Task: estimate the transition-state theory on r²SCAN+rVV10 result for the reaction [C5H14NSi]* + Ru(acac)3 → acac* + [C5H14NSi]Ru(acac)2* (Ru(acac)3 = tris(acetylacetonato)ruthenium) at a full inhibitor layer of (dimethylamino)trimethylsilane (bound by SiMe3(NMe2) → SiC5H14N* + ½ H2; 1.9 per nm²) on clean (0001) facet of Ru (1.57 nm² cell, gas at 10 Pa) (remark: not checked against measurements; from a constrained structure, not a true saddle; with estimated vibrations).
Answer: log10 of the frequency factor for reaction of the adsorbed molecule in s⁻¹ at 250 °C 8.6 and log10 of the first-order rate constant for reaction of the adsorbed species, in s⁻¹, at 250 °C -25.2

Q: What does transition-state theory on HSE06-D3(BJ)//r²SCAN+rVV10 give for the reaction Mo(PhEt)2 → Mo(PhEt)* + PhEt (Mo(PhEt)2 = bis(ethylbenzene)molybdenum) on a-HfO2 with a surface OH coverage of 6.7 per nm² (1.19 nm² cell, gas at 10 Pa) (remark: r2SCAN+rVV10 missed its lab check on sticking probabilities; a lower path may exist; an approximate top, which may be no true saddle; crowded by its periodic images; its electronic state is in doubt; one patch of a glass that a learned potential made; the saddle covers only part of the step; with estimated vibrations)?
A: The Arrhenius activation energy Ea with the adsorbed state as initial state, T = 250 °C is 2.09 eV, the log10 of the first-order rate constant for reaction of the adsorbed species, in s⁻¹, at 250 °C is -8.3, the log kb (base 10, backward reaction, s⁻¹) at 250 °C is 3.6 and the base-10 logarithm of the reactive sticking coefficient, 250 °C is -11.3.

Q: What does transition-state theory on r²SCAN+rVV10 give for tris(methylcyclopentadienyl)yttrium adsorbed on bare TiN(100) slab (1.16 nm² cell) (remark: not checked against measurements)?
A: The kB T² d ln k_des/dT for molecular desorption at 250 °C is 1.04 eV, the log10 of the prefactor of molecular desorption in s⁻¹ at 250 °C is 18.0, the log10 of the molecular desorption rate constant in s⁻¹ at 150 °C is 5.5, the log10 of the molecular desorption rate constant in s⁻¹ at 250 °C is 7.9, the log10 of the molecular desorption rate constant in s⁻¹ at 350 °C is 9.5 and the log10 of the molecular desorption rate constant in s⁻¹ at 450 °C is 10.6.

Task: estimate the r²SCAN+rVV10 result for the reaction Hf(NMe2)4 → Hf(NMe2)3* + NMe2* (Hf(NMe2)4 = tetrakis(dimethylamido)hafnium) at a full inhibitor layer of CF3C2H4SH (bound by CF3C2H4SH → C3H4SF3* + ½ H2; 6.1 per nm²) on clean (110) facet of W (1.48 nm² cell) (remark: not checked against measurements; a surface atom is drawn up, over an unknown barrier; from a constrained structure, not a true saddle).
Answer: apparent activation energy relative to the separated reactants 8.66 eV, reaction barrier from the adsorbed state 9.26 eV and ΔETS = ETS(with inhibitor) − ETS(without inhibitor), best site on each surface 12.24 eV

Task: estimate the optB88-vdW//r²SCAN+rVV10 result for H2 adsorbed on a full inhibitor layer of pyridine (bound by pyridine → C5H4N* + ½ H2; 4.2 per nm²) on clean (111) facet of Pt (1.67 nm² cell) (remark: r2SCAN+rVV10 missed its lab check on layers' densities and losses).
Answer: adsorption energy of the intact molecule, negative when bound -0.07 eV

Q: What does transition-state theory on rev-vdW-DF2//r²SCAN+rVV10 give for the reaction MoO2Br* + H2 → MoHOBr(OH)* on O-MoO2Br*-bearing amorphous Al2O3 surface with 7.2 OH per nm², made by O-H* + MoO2Br2 → O-MoO2Br* + HBr (1.11 nm² cell, gas at 10 Pa) (remark: not checked against measurements; one patch of a glass that a learned potential made; the slab has a lower form; with estimated vibrations)?
A: The log10 of the first-order rate constant for reaction of the adsorbed species, in s⁻¹, at 250 °C is -5.4.

Task: estimate the r²SCAN+rVV10 result for the reaction Mo(CO)6 → Mo(CO)5* + CO* on clean CoSi2(111) surface with Si-Co-Si trilayer termination (1.10 nm² cell) (remark: other bonds change too).
Answer: transition-state Bader charge of the reacting Si atom 0.92 e, transition-state Bader charge of the reacting Mo atom 1.38 e and transition-state Bader charge of the reacting C atom -0.15 e

Task: estimate the transition-state theory on rev-vdW-DF2//r²SCAN+rVV10 result for bis(1-dimethylamino-2-propoxo)nickel adsorbed on a full inhibitor layer of (dimethylamino)trimethylsilane (bound by SiMe3(NMe2) + H* → SiC3H9* + C2H7N; 2.8 per nm²), less one molecule per cell, on a-SiO2 with a surface OH coverage of 4.1 per nm² (1.45 nm² cell) (remark: not checked against measurements; one patch of a glass that a learned potential made; the slab has a lower form; with estimated vibrations).
Answer: kB T² d ln k_des/dT for molecular desorption at 250 °C 0.68 eV, log10 of the molecular desorption rate constant in s⁻¹ at 150 °C 10.9 and log10 of the molecular desorption rate constant in s⁻¹ at 250 °C 12.5

Task: estimate the transition-state theory on rev-vdW-DF2//r²SCAN+rVV10 result for the reaction HfCl4 → HfCl4 (which only trades Cl with the surface, and is left with no bond to it) on Cl/NH-terminated β-Si3N4(0001) (6.0 Cl nm⁻², 6.0 NH nm⁻²) (1.50 nm² cell, gas at 10 Pa) (remark: this method missed its lab check on sticking probabilities).
Answer: Arrhenius activation energy Ea with the adsorbed state as initial state, T = 250 °C 1.58 eV, log10 of the first-order rate constant for reaction of the adsorbed species, in s⁻¹, at 250 °C -3.4 and log10 of the forward turnover frequency in s⁻¹ at 250 °C, neglecting the reverse reaction -13.7

Q: What does transition-state theory on HSE06-D3(BJ)//r²SCAN+rVV10 give for the reaction Ru(cymene)(chd) → Ru(cymene)* + chd (Ru(cymene)(chd) = (1,3-cyclohexadiene)(p-cymene)ruthenium) on amorphous MoO3 slab with a surface OH density of 4.1 per nm², modeling the native oxide on molybdenum (1.46 nm² cell, gas at 10 Pa) (remark: r2SCAN+rVV10 missed its lab check on sticking probabilities; a lower path may exist; an upper limit; from a constrained structure, not a true saddle; its electronic state is in doubt; one patch of a glass that a learned potential made; with estimated vibrations)?
A: The Arrhenius activation energy Ea with the adsorbed state as initial state, T = 250 °C is 1.95 eV, the log10 of the first-order rate constant for reaction of the adsorbed species, in s⁻¹, at 250 °C is -6.1 and the base-10 logarithm of the reactive sticking coefficient, 250 °C is -9.3.

Q: What does transition-state theory on optB88-vdW//r²SCAN+rVV10 give for the reaction C2H3O2* + H2 → AcOH + H* at a full inhibitor layer of acetic acid (bound by AcOH → C2H3O2* + ½ H2; 5.2 per nm²) on clean c-TaN(100), distorted (1.54 nm² cell, gas at 10 Pa) (remark: r2SCAN+rVV10 missed its lab check on layers' densities and losses; a structure isn't fully relaxed; the ideal slab's distortion is peculiar to this cell)?
A: The Arrhenius-form activation energy for release of the gaseous product from the surface at 250 °C is 1.80 eV and the log10 of the rate coefficient for desorption of the gaseous product in s⁻¹ at 250 °C is 0.8.

Q: What does transition-state theory on optB88-vdW//r²SCAN+rVV10 give for the reaction [C4H9S]* + AlH3(NMe3) → H* + [C4H9S]AlH2(NMe3) (AlH3(NMe3) = trihydrido(trimethylamine)aluminium) at a full inhibitor layer of butanethiol (bound by BuSH → C4H9S* + ½ H2; 6.1 per nm²), less one molecule per cell, on bare Cu(111) (1.48 nm² cell, gas at 10 Pa) (remark: not checked against measurements; from a constrained structure, not a true saddle; the top may be a constrained point on the way into the layer; with estimated vibrations)?
A: The log₁₀ of the net reaction rate per surface site (s⁻¹) at 150 °C, side reactions ignored is -1.9, the log₁₀ of the net reaction rate per surface site (s⁻¹) at 250 °C, side reactions ignored is -0.6 and the log₁₀ of the net reaction rate per surface site (s⁻¹) at 350 °C, side reactions ignored is 0.0.

Task: estimate the rev-vdW-DF2//r²SCAN+rVV10 result for the reaction C2H5O* → C2H4O + H* at a full inhibitor layer of ethanol (bound by EtOH → C2H5O* + H*; 5.1 per nm²) on bare TiSi2 (C54) (001) (1.57 nm² cell) (remark: r2SCAN+rVV10 missed its lab check on layers' densities and losses; a lower path may exist; the slab has a lower form).
Answer: activation energy barrier 1.63 eV and largest barrier from a minimum on the path itself 1.64 eV

Q: What does r²SCAN+rVV10 give for H2 adsorbed on a full inhibitor layer of butylphosphonic acid (bound by BuPO3H2 + OH* → PC4H10O3* + H2O; 1.4 per nm²) on amorphous WO3 surface bearing 4.1 OH groups per square nanometer, a model of the native oxide on W metal (1.46 nm² cell) (remark: one patch of a glass that a learned potential made)?
A: The adsorption-induced dipole moment per cell, positive if its positive end points away from the surface is 0.00 e Å, the zero-point vibrational energy correction to E_ads is 0.07 eV and the harmonic ΔS of adsorption at 250 °C and 1 bar is -83 J/(mol K).

Task: estimate the transition-state theory on rev-vdW-DF2//r²SCAN+rVV10 result for the reaction Si2H6 → SiH2(SiH3)* + H* on clean germanium (100) surface with p(2×2) ordering of buckled dimers (1.28 nm² cell, gas at 10 Pa) (remark: this method missed its lab check on sticking probabilities; a lower path may exist; the product can fall back, so it assumes a further step that takes 1 s; the product may have a lower form).
Answer: log₁₀ of the net reaction rate per surface site (s⁻¹) at 150 °C, side reactions ignored -0.8, log₁₀ of the net reaction rate per surface site (s⁻¹) at 250 °C, side reactions ignored -1.4, log₁₀ of the net reaction rate per surface site (s⁻¹) at 350 °C, side reactions ignored -3.0 and log₁₀ of the net reaction rate per surface site (s⁻¹) at 450 °C, side reactions ignored -4.2

Q: What does RPBE//r²SCAN+rVV10 give for the reaction RuCp2 → C10H9Ru* + H* (by C-H scission; RuCp2 = bis(cyclopentadienyl)ruthenium) on bare Co(0001) (0.84 nm² cell) (remark: r2SCAN+rVV10 missed its lab check on barriers; a higher saddle may lie on the way)?
A: The apparent activation energy relative to the separated reactants is 1.82 eV.

Q: What does transition-state theory on optB88-vdW//r²SCAN+rVV10 give for MoO2Cl2 adsorbed on a full inhibitor layer of aniline (bound by aniline → C6H6N* + ½ H2; 3.9 per nm²), less one molecule per cell, on Mo(110), with half a layer of O in threefold hollows (2×1) (1.82 nm² cell, gas at 10 Pa) (remark: not checked against measurements; with estimated vibrations)?
A: The log10 of the equilibrium site occupancy (fraction of sites) by the intact molecule at 400 °C, neglecting reactions is -0.6.

Q: What does transition-state theory on optB88-vdW//r²SCAN+rVV10 give for the reaction [C4H9S]* + Hf(NMe2)4 → NMe2* + [C4H9S]Hf(NMe2)3 (Hf(NMe2)4 = tetrakis(dimethylamido)hafnium) at a full inhibitor layer of butanethiol (bound by BuSH + OH* → C4H9S* + H2O; 5.8 per nm²), less one molecule per cell, on hydroxylated (0001) surface of hexagonal La2O3 with 10.0 OH groups per nm² (1.20 nm² cell, gas at 10 Pa) (remark: not checked against measurements; from a constrained structure, not a true saddle; other bonds change too; the final products' energy is unknown; the slab has a lower form; the surface has many forms, and lower ones may exist; with estimated vibrations)?
A: The log₁₀ of the net reaction rate per surface site (s⁻¹) at 150 °C, side reactions ignored is -48.9, the log₁₀ of the net reaction rate per surface site (s⁻¹) at 250 °C, side reactions ignored is -41.1 and the log₁₀ of the net reaction rate per surface site (s⁻¹) at 350 °C, side reactions ignored is -35.8.

Task: estimate the HSE06-D3(BJ)//r²SCAN+rVV10 result for Si3H8 adsorbed on silicon (100) surface, 2×1 dimer reconstruction, with one chlorine atom on each dimer atom (1.18 nm² cell) (remark: not checked against measurements).
Answer: adsorption energy of the intact molecule, negative when bound -0.41 eV

Q: What does transition-state theory on rev-vdW-DF2//r²SCAN+rVV10 give for the reaction Ru(EtCp)2 → C14H17Ru* + H* (by C-H scission; Ru(EtCp)2 = bis(ethylcyclopentadienyl)ruthenium) on clean (111) facet of Rh (0.99 nm² cell, gas at 10 Pa) (remark: this method missed its lab check on sticking probabilities; a higher saddle may lie on the way; crowded by its periodic images; its electronic state is in doubt; r2SCAN+rVV10's magnetism here may be an artefact; the adsorbed molecule has a nearly broken bond; with estimated vibrations)?
A: The Arrhenius activation energy Ea with the adsorbed state as initial state, T = 250 °C is 0.76 eV and the log10 of the first-order rate constant for reaction of the adsorbed species, in s⁻¹, at 250 °C is 5.9.

Q: What does transition-state theory on rev-vdW-DF2//r²SCAN+rVV10 give for the reaction O-H* + MoCp2H2 → O-MoH(C5H5)2* + H2 (MoCp2H2 = bis(cyclopentadienyl)dihydridomolybdenum) on a-Ta2O5 with a surface OH coverage of 4.7 per nm² (1.27 nm² cell, gas at 10 Pa) (remark: not checked against measurements; a structure isn't fully relaxed; one patch of a glass that a learned potential made; the slab has a lower form)?
A: The log10 of the rate coefficient for desorption of the gaseous product in s⁻¹ at 250 °C is 12.9.

Q: What does transition-state theory on optB88-vdW//r²SCAN+rVV10 give for (2,4-dimethylpentadienyl)(ethylcyclopentadienyl)ruthenium adsorbed on hydroxylated (-111) surface of monoclinic ZrO2, with 4.5 bridging OH groups per nm² (1.33 nm² cell) (remark: not checked against measurements)?
A: The kB T² d ln k_des/dT for molecular desorption at 250 °C is 1.01 eV, the log10 of the molecular desorption rate constant in s⁻¹ at 150 °C is 6.1, the log10 of the molecular desorption rate constant in s⁻¹ at 250 °C is 8.4, the log10 of the molecular desorption rate constant in s⁻¹ at 350 °C is 10.0 and the log10 of the molecular desorption rate constant in s⁻¹ at 450 °C is 11.1.